[optB88-vdW//rev-vdW-DF2] the reaction Al(CH3)(Cp)* → Al(Cp)* + CH3* on Al-terminated D023-ZrAl3(110) (remark: this method puts whole depositions too far uphill): reaction energy relative to isolated adsorbed species, without coadsorbate interactions = -0.05 eV
[optB88-vdW//rev-vdW-DF2] the reaction Rh(acac)(CO)2* + O* → Rh(acac)(CO)* + CO2* on Rh(100), acac: acetylacetonate (remark: this method puts whole depositions too far uphill): reaction energy relative to isolated adsorbed species, without coadsorbate interactions = 0.63 eV
[r²SCAN+rVV10//rev-vdW-DF2] the reaction SiH* → H* + Si* on Si/Ti-terminated Ti5Si3(0001) (remark: not checked against measurements; run without spin, with rev-vdW-DF2's change with spin added; the program warned about an electronic state): reaction energy relative to isolated adsorbed species, without coadsorbate interactions = -0.99 eV
[rev-vdW-DF2] elementary step SiH2I2* → SiH2I* + I* on C54-phase TiSi2(111) (Si termination) with I pre-adsorbed at 5.9 per nm², 1.36 nm² surface supercell (remark: not checked against measurements; the surface itself rearranges; the layer has a lower arrangement that the search missed): reaction energy relative to isolated adsorbed species, without coadsorbate interactions = -0.04 eV
[PBE0-D3(BJ) on r²SCAN+rVV10 geometries] amorphous Si:H at 10 at.% H concentration (cell composition H12Si108), reaction Si-Si + H2S → Si-SH + H-Si of one molecule with one Si-Si bond, at one 2.45 Å bond picked for a low product, with the attacked Si bonded to 1 H and 3 Si, and the leaving Si to 4 Si at angles of 109°, 119° and 122° to the bond (remark: the same calculation in r2SCAN+rVV10 missed its lab check on reaction energies; a learned potential made the glass; some cells of the glass have a lower form; includes a settling of the glass itself): ΔE_rxn (vs. free molecule + empty glass, negative = favourable) = -2.07 eV
[r²SCAN+rVV10//rev-vdW-DF2] the reaction CF2CCHC(CF2)OH* → CF2CCHC(CF2)O* + H* on Al/Cu-terminated θ-CuAl2(101) (remark: not checked against measurements): reaction energy relative to isolated adsorbed species, without coadsorbate interactions = -0.93 eV
[optB88-vdW//rev-vdW-DF2] elementary step CH3CH2OH* → CH3CHOH* + H* on CH2CHCH2-covered Mo(110) with 2.7 preadsorbed CH2CHCH2 per nm², 1.12 nm² surface supercell (remark: not checked against measurements): reaction energy relative to isolated adsorbed species, without coadsorbate interactions = -0.25 eV
[r²SCAN+rVV10//rev-vdW-DF2] the reaction star-C4* → CCC* + C* on Al/Co-terminated CoAl(110), star-C4: three bare carbon atoms around a fourth (remark: not checked against measurements; the energy of spin polarization is rev-vdW-DF2's; the program warned about an electronic state; the slab's lower magnetic state isn't used): reaction energy relative to isolated adsorbed species, without coadsorbate interactions = -1.53 eV
[HSE06-D3(BJ)//r²SCAN+rVV10] bare C-type (bixbyite) In2O3(111), etch step *InBr + HBr(g) → *InBr-Br + H (on 1 O), where Br is shared with In (HBr splitting its H-Br bond; once the site has reacted with 1 HBr), 1.78 nm² supercell (remark: not checked against measurements; other bonds change too; the product isn't quite the equation's): energy change on forming the product from the separated reactants = -2.40 eV
[r²SCAN on r²SCAN+rVV10 geometries] a-GeO2, reaction Ge-O + CH3OH → Ge-OCH3 + H-O of one molecule with one Ge-O bond, attack at the Ge of one GeO4 unit, 1.74 Å bond taken as typical, leaving O shared by 2 Ge with a bridging angle of 126° (remark: the same calculation in r2SCAN+rVV10 missed its lab check on reaction energies; a learned potential made the glass): ΔE_rxn (vs. free molecule + empty glass, negative = favourable) = 0.73 eV
[RPBE//rev-vdW-DF2] splitting of surface-bound Si3H8 into surface-bound SiH3SiH2SiH2 and H on the Co/Si-terminated (100) face of CoSi already carrying 3.4 CH2CHCH2 adsorbates per square nanometer, 1.17 nm² surface supercell (remark: not checked against measurements; the layer rearranges into a higher form than its reference, and a lower one may exist; it may split as it lands): reaction energy relative to isolated adsorbed species, without coadsorbate interactions = 0.11 eV
[RPBE//rev-vdW-DF2] CH3CH2CH2CH2* scission to CH3CH2CH2CH* + H* on Si-terminated ZrSi2 (021) (axis convention c < a < b) (remark: not checked against measurements): reaction energy relative to isolated adsorbed species, without coadsorbate interactions = 0.35 eV
[HSE06-D3(BJ)//r²SCAN+rVV10] H/Si(110) at a coverage of one H on every top-layer Si atom, etch step (*Si)(*SiH)2SiH + H2O2(g) → (*SiH)2SiH(OH) + *Si(OH) (H2O2 breaking the Si-Si back bond), 1.25 nm² supercell (remark: not checked against measurements): energy change on forming the product from the separated reactants = -4.19 eV
[r²SCAN+rVV10//rev-vdW-DF2] H elimination from cyclo[C(CH)CHCHCHCH]* to cyclo[C(C)CHCHCHCH]* + H* on HfSi(210) with Si termination (axes b < c < a) (remark: not checked against measurements): reaction energy relative to isolated adsorbed species, without coadsorbate interactions = 0.26 eV
[RPBE//rev-vdW-DF2] reaction Ni(tmeda)(C2H4)Cl* → Ni(tmeda)Cl* + C2H4* on Al-terminated NiAl(100), tmeda: tetramethylethylenediamine (remark: this method puts whole depositions too far uphill; a bond is so stretched that an adsorbate may be little more than its pieces): reaction energy relative to isolated adsorbed species, without coadsorbate interactions = -1.90 eV
[r²SCAN+rVV10//rev-vdW-DF2] CO2* dissociation to CO* + O* on O/Ir(211) with an initial coverage of 9.1 O atoms/nm², 1.09 nm² surface supercell (remark: not checked against measurements; the layer rearranges into a higher form than its reference, and a lower one may exist; the layer has a lower arrangement that the search missed; the search may have missed a lower arrangement of the layer): reaction energy relative to isolated adsorbed species, without coadsorbate interactions = 0.17 eV
[RPBE//rev-vdW-DF2] surface reaction Al(C2H5)2F_ads → Al(C2H5)2_ads + F_ads on RuAl(110), Al/Ru termination (remark: this method puts whole depositions too far uphill): reaction energy relative to isolated adsorbed species, without coadsorbate interactions = 0.47 eV
[rev-vdW-DF2] surface reaction CHCHCH_ads → C2H2_ads + CH_ads over Pt(111) (remark: not checked against measurements): reaction energy relative to isolated adsorbed species, without coadsorbate interactions = -0.44 eV
[rev-vdW-DF2//r²SCAN+rVV10] bare Al(111) surface, reaction Me* + H* → CH4 (ligand's removal by adsorbed hydrogen; following CH4 → Me* + H*), surface cell area 1.10 nm² (remark: not checked against measurements): overall reaction energy, products separated = -0.66 eV, ΔE_rxn (adsorbed products, before desorption) = -0.77 eV, product desorption energy = 0.11 eV
[RPBE//r²SCAN+rVV10] F-terminated α-quartz SiO2(0001) (9.7 F/nm²), etch step (*O)SiF3 + CHF3(g) → *OCHF2 + SiF4(g) (CHF3 breaking the last Si-O back bond; once the site has reacted with 1 HF), 1.44 nm² supercell (remark: not checked against measurements): reaction energy from separated reactants to separated products = -0.13 eV
[optB88-vdW//rev-vdW-DF2] Al(iPr-amd)I2(ads) → AlI2(ads) + iPr-amd(ads) on Ni2Al3(10-11) with Al termination, iPr-amd: N,N'-diisopropylacetamidinate (remark: this method puts whole depositions too far uphill): reaction energy relative to isolated adsorbed species, without coadsorbate interactions = -0.35 eV
[optB88-vdW//rev-vdW-DF2] dissociation of CCHCHCHC* into CCHCCHC* and H* on the Si-terminated TiSi(210) surface (lattice parameters b < c < a) (remark: not checked against measurements): reaction energy relative to isolated adsorbed species, without coadsorbate interactions = 0.41 eV
[RPBE//r²SCAN+rVV10] hydroxylated wurtzite ZnO(0001), with 5.6 bridging OH per nm², reaction OH* + HCOOH → O2CH* + H2O (surface group's replacement), 1.08 nm² cell (remark: not checked against measurements; the polar slab has an unscreened field; the product isn't quite the equation's): reaction energy from separated reactants to separated products = -0.72 eV, E(adsorbed products) − E(separated reactants), before desorption = -1.36 eV, product desorption energy = 0.64 eV
[RPBE//rev-vdW-DF2] the reaction SiBrN(CH3)2* → N(CH3)2* + SiBr* on Mo/Si-terminated tetragonal MoSi2(110) (remark: not checked against measurements): reaction energy relative to isolated adsorbed species, without coadsorbate interactions = 0.36 eV
[RPBE//rev-vdW-DF2] the reaction Co(acac)2* → Co(CH3C(O)CC(CH3)O)(acac)* + H* on Co/Si-terminated CoSi2(110), acac: acetylacetonate (remark: this method puts whole depositions too far uphill): reaction energy relative to isolated adsorbed species, without coadsorbate interactions = 0.32 eV
[optB88-vdW//rev-vdW-DF2] cyclo[CH(SiI3)CHCHCHCH](ads) → cyclo[CH(SiI2)CHCHCHCH](ads) + I(ads) on Ni/Si-terminated NiSi(010), axes ordered b < a < c (remark: not checked against measurements; a bond is so stretched that an adsorbate may be little more than its pieces): reaction energy relative to isolated adsorbed species, without coadsorbate interactions = -1.48 eV
[r²SCAN on r²SCAN+rVV10 geometries] a-LaAlO3, reaction La-O + HCl → La-Cl + H-O of one molecule with one La-O bond, minimum over the sampled bonds of this type (remark: the same calculation in r2SCAN+rVV10 missed its lab check on reaction energies; a learned potential made the glass; the search is unsure in glasses with a metal): ΔE_rxn (vs. free molecule + empty glass, negative = favourable) = -1.22 eV
[r²SCAN+rVV10//rev-vdW-DF2] the reaction HfH(NH2)CpCl2* → HfH(NH2)Cl2* + (Cp)* on Hf/N-terminated HfN(100) (remark: this method puts whole depositions too far uphill): reaction energy relative to isolated adsorbed species, without coadsorbate interactions = -0.34 eV
[PBE0-D3(BJ) on r²SCAN+rVV10 geometries] a-Si2N2O, reaction Si-O + CH3OH → Si-OCH3 + H-O of one molecule with one Si-O bond, attack on Si bonded to 1 O and 3 N, cleaving one typical 1.64 Å bond to O that bridges 2 Si at 128° (remark: the same calculation in r2SCAN+rVV10 missed its lab check on reaction energies; a learned potential made the glass; other bonds change too; the attacked bond doesn't fully break): ΔE_rxn (vs. free molecule + empty glass, negative = favourable) = 1.95 eV